m-HfO₂, zirconium-for-hafnium substitution neighboring a calcium-for-hafnium substitution (ZrHf–CaHf) | r²SCAN | metastable charge-state transition level (-1/-2) referenced to the VBM: 0.24 eV
monoclinic ZrO2 (P21/c), Ca on Zr's site next to F on O's site | r²SCAN | metastable acceptor ionization energy (0/-1): 0.06 eV
ordered Hf₀.₅Zr₀.₅O₂ (Pc), magnesium-for-hafnium substitution neighboring a lanthanum-for-zirconium substitution (MgHf–LaZr), ordered alloy phase | HSE06 (remark: the host may rearrange around La_Zr–Mg_Hf(-1)) | metastable charge-state transition level (-1/-2) referenced to the VBM: 1.92 eV | metastable charge-state transition level (-1/-2) under the CBM: 3.66 eV